Calculated properties

Compound; Symmetry; System; Functional; Result
AsB2N(010) surface; C2/m; thickness t = 3.9 Å; r2SCAN+rVV10; work function Φ 4.96 eV
cadmium bromide; -; gold on the cadmium site in a sheet, on 1 of 12 sublattice sites; PET-OMat-S (machine-learned potential); ΔE_sub 2.59 eV